Simulation summary

- bare Rh(111), Mo atom (in Cl4Mo; bonded to 4 Cl, and to 3 Rh of the surface) of the adsorbed product of the step MoCl5 → MoCl4* + Cl*, coverage 1.01 per nm²: r2SCAN ΔSCF on r2SCAN+rVV10 geometries (remark: its lab check passed, but had no case like this; its calibration, in a metal, may not carry over; the product may have lower forms; about the mean of a spin-split line; may include a change of magnetic state; less sure for a transition metal in a compound) core-level Mo 3d5/2 binding energy (from the Fermi level, calibrated to one measured line) 228.42 eV
- OH-terminated disordered RuO2 layer on Ru(0001) at 3.8 OH/nm², modelling native ruthenium oxide, reaction OH* + BuSH → SBu* + H2O (BuSH = butanethiol), 1.57 nm² supercell, gas pressure 10 Pa: transition-state theory on optB88-vdW//r2SCAN+rVV10 (remark: r2SCAN+rVV10 missed its lab check on sticking probabilities; its electronic state is in doubt; one patch of a glass that a learned potential made) Arrhenius activation energy of the reaction from the adsorbed state (250 °C) 0.88 eV, log10 of the rate constant of the reaction from the adsorbed state in s⁻¹ (250 °C) 4.4, log10 of the reverse rate constant in s⁻¹ (250 °C) 2.2, log10 of the reaction probability per collision (250 °C) -0.1
- bare (110) surface of rutile TiO2, surface O atom (bonded to 2 Ti, and to Si of the adsorbate; 0.1 Å above the adsorbate-free surface's top heavy atom) beside the adsorbed product of the step SiMe3(NMe2) → SiMe3* + NMe2*, θ = 0.87 nm⁻²: PBEsol ΔSCF on r2SCAN+rVV10 geometries (remark: its lab check passed, but had no case like this; the product may have lower forms) core-level O 1s binding energy (from the vacuum level of the adsorbate-free surface, calibrated to one measured line) 536.53 eV, core-level O 1s binding-energy shift (relative to the substrate's own line) 0.42 eV
- gaseous SeH(OEt): PBE0-D3(BJ) dipole moment 1.42 D, HOMO energy -6.72 eV, calculated HOMO-LUMO gap 5.59 eV, zero-point energy 204.1 kJ/mol, standard entropy at 298 K 329 J/(mol K), harmonic wavenumber of the strongest infrared band 1081 cm-1
- gas-phase reaction HfEt(OMe)3 → HfH(OMe)3 + C2H4: ωB97M(2)//PBE0-D3(BJ) (remark: not checked against measurements) reaction enthalpy at 298 K 117.7 kJ/mol
- gas-phase dissociation Si(SiMe3)Cl3⁺ → Si(SiMe3)Cl2 + Cl⁺: ωB97M-V//ωB97X-D3(BJ) (remark: not checked against measurements) dissociation energy at 0 K 8.78 eV
- amorphous InGa3Zn2O8 capped with amorphous Al2O3, Zn atom (bonded to 1 H at 1.68 Å and 3 O at 1.92 to 2.06 Å; bonded to the added H; 0.3 Å into the amorphous InGa3Zn2O8 from the interface) at an O vacancy with added 2 H (charge +2; 0.9 Å into the amorphous InGa3Zn2O8 from the interface) in a stack: PBEsol ΔSCF on HSE06 geometries (remark: atoms' shifts narrowly missed their lab check; one small model of the interface; includes a wider rearrangement of the stack) core-level Zn 2p binding-energy shift (relative to the mean line inside the amorphous InGa3Zn2O8 without the defect) 1.35 eV, initial-state part of the Zn 2p shift (relative to the mean line inside the amorphous InGa3Zn2O8 without the defect) 1.54 eV, final-state (screening) part of the Zn 2p shift (relative to the mean line inside the amorphous InGa3Zn2O8 without the defect) -0.19 eV
- adsorbate-free Al (111) facet, surface Al atom (bonded to 6 Al, and to C of the adsorbate; 0.7 Å above the adsorbate-free surface's top heavy atom) beside reacted GaMe3 (split into C2H6Ga (on Al) and CH3 (on Al)), θ = 0.91 nm⁻²: r2SCAN+rVV10 (remark: other products may be lower) shortest bond length Al-Al 2.85 Å, longest bond length Al-Al 2.91 Å, bond length Al-C (to the adsorbate) 2.00 Å
- 5-layer stack of WSe2 in AbA BcB CaC BcB AbA stacking, stacking listed bottom to top, anions in uppercase: r2SCAN+rVV10 (remark: not checked against measurements) mean electrostatic potential at layer 5's atoms minus layer 4's (from the bottom) 40.0 mV, electron transfer upward from layer 4 to layer 5 -1.34 ×10¹² cm⁻²
- Ru(0001) (clean surface), ordered monolayer of the phosphonic acid C2H7O3P (R-PO(OH)2 → RPO3H* + ½ H2, R = ethyl), molecules packed at 4.54 per nm², 2 to a cell: optB88-vdW on rev-vdW-DF2 geometries (remark: this kind of calculation missed its lab check; such changes were mostly too negative; noisy by about 0.05 eV) change in work function on coating -2.70 eV
- H interstitial in amorphous In-Ga-Zn-O (In:Ga:Zn = 2:1:2), 161-atom supercell, sample 6: r²SCAN (remark: a learned potential made the glass; not checked against measurements) mean energy over all O sites, relative to the most stable form found (charge +1) 0.88 eV, standard deviation of the energy over all O sites (charge +1) 0.42 eV
- wurtzite Al0.75Sc0.25N with Y on 4.17% of the cation sites, stress-free, one quasi-random Al34Sc12Y2N48 cell: LDA static permittivity perpendicular to c (at fixed strain) 9.76, static permittivity along c (at fixed strain) 13.12
- aqueous cleavage of the Si-N bond of Si(NH2)2F-NHSiH3 (a cluster model of silicon nitride) by NH2OH (by its O), with 3 extra explicit water molecules and 1 M etchant, via an associative route: LC-ωPBE-D3(BJ)/SMD//B3LYP-D4 (remark: this method missed its lab check; in ωB97M-V/SMD it lies below a neighboring minimum, so is no barrier from that side) Gibbs energy of the third transition state relative to the separated reactants (H transfer, 25 °C) 20.4 kJ/mol, Gibbs energy of the fourth transition state relative to the separated reactants (H transfer, 25 °C) 0.0 kJ/mol, Gibbs energy of the sixth transition state relative to the separated reactants (H transfer, 25 °C) 4.2 kJ/mol, Gibbs energy of the seventh transition state relative to the separated reactants (H transfer, 25 °C) 8.1 kJ/mol
- gas-phase dissociative electron attachment e⁻ + BCl2(dmp) → BCl(dmp)⁻ (as loosely held pieces) + Cl, dmp: 3-dimethylaminopropyl: PBE0-D3(BJ)//ωB97X-D3(BJ) (remark: not checked against measurements) thermochemical threshold energy at 0 K 5.54 eV
- bcc Mo symmetric tilt Σ9 (114)/[1-10] GB with Cl solute, most stable interstitial segregation site, A = 0.84 nm² per solute atom: r²SCAN (remark: this method missed its lab check) segregation energy from a substitutional site in bulk Mo (negative if bound) -2.60 eV
- amorphous HfO2 surface bearing 6.7 OH groups per nm², reaction CF3C2H4SH → C3H4F3S* + H* (by S-H scission), 1.19 nm² of surface per supercell: r2SCAN+rVV10 (remark: one patch of a glass that a learned potential made; the product is barely a minimum) length of the new H-O bond in the product 1.10 Å, length of the new S-Hf bond in the product 2.70 Å
- H-covered Ge(111), reaction Si2H6(g) + H* → Si2H5* + H2(g) (exchange with a surface group; the molecule's Si atom gives one of its own H atoms to the leaving group, and takes the surface's) at a surface Ge atom, 1.25 nm² cell: ωB97M-V//r2SCAN+rVV10 (remark: not checked against measurements) activation barrier (from the adsorbed state) 2.22 eV, transition-state energy (relative to the separated reactants) 1.95 eV, reverse barrier (from the adsorbed products) 2.40 eV, overall barrier (largest rise from any state to a later one, desorption included) 2.22 eV
- polar orthorhombic (Pca21) Hf0.5Zr0.5O2 with Se on 3.12% of the anion sites, fully relaxed, one Hf16Zr16O62Se2 special quasirandom structure (SQS), single-domain, x_1 along the long axis and x_3 along P, with P referenced to fluorite: PBEsol (remark: not checked against measurements) piezoelectric constant e33 -1.62 C/m², piezoelectric constant e31 -1.20 C/m², piezoelectric constant e32 -1.98 C/m², piezoelectric constant e15 -0.25 C/m², piezoelectric constant e24 0.57 C/m²
- HF adsorbed on hydroxylated monoclinic ZrO2(-111), with 2.3 terminal OH, 2.3 bridging OH and 2.3 H2O per nm², coverage 0.75 per nm², intact: r2SCAN+rVV10 (remark: at best metastable, as a reacted form is lower in r2SCAN+rVV10) shortest hydrogen bond (F-H···O, from the adsorbate's H to the acceptor) 1.43 Å, largest change in F-H bond length on adsorption 0.078 Å
- SiH(NCO)⁺ → SiH⁺ + NCO (gas phase): ωB97M-V//ωB97X-D3(BJ) (remark: not checked against measurements) dissociation energy at 0 K 3.68 eV
- a-SiCN:H with 21 at.% H (modeled as Si46N32C26H28), one Cl2 molecule, static structure, most stable location in one simulation box, center-to-nearest-atom distance in undisturbed glass: 2.22 Å, shortest contact: Cl···H 2.02 Å: r2SCAN+rVV10 (remark: the glass is a bond-switching model; for the intact gas, which may also react with the glass; the gas is partly an ion, which semilocal DFT favours) harmonic wavenumber of the guest with the glass held still (highest mode) 370 cm-1, harmonic wavenumber of the guest with the glass held still (2nd highest mode) 220 cm-1, harmonic wavenumber of the guest with the glass held still (3rd highest mode) 200 cm-1, harmonic wavenumber of the guest with the glass held still (4th highest mode) 140 cm-1, harmonic wavenumber of the guest with the glass held still (5th highest mode) 90 cm-1, harmonic wavenumber of the guest with the glass held still (6th highest mode) 70 cm-1
- interstitial Ni in amorphous CaMgSi2O6, electron chemical potential at midgap: r²SCAN (remark: not checked against measurements; a learned potential made the glass) most stable charge state 1 e
- H interstitial in amorphous In-Zn-O (In:Zn = 1:2), 156-atom supercell, sample 5: HISS + transition-state theory with r2SCAN prefactors (remark: a learned potential made the glass; the activation energy is too high, to judge by measurements) log10 of the defect's diffusivity in cm²/s (charge +1, at 100 °C) -19.6, log10 of the defect's diffusivity in cm²/s (charge +1, at 200 °C) -15.6, log10 of the defect's diffusivity in cm²/s (charge +1, at 300 °C) -13.0, log10 of the defect's diffusivity in cm²/s (charge +1, at 400 °C) -11.1
- gas-phase reaction InHMe2 → InMe2 + H: a collision-limit estimate on ωB97M(2)//PBE0-D3(BJ) (remark: not checked against measurements) log10 of an upper bound on the high-pressure rate constant in s⁻¹ (200 °C) -16.2, log10 of an upper bound on the high-pressure rate constant in s⁻¹ (300 °C) -10.5, log10 of an upper bound on the high-pressure rate constant in s⁻¹ (400 °C) -6.4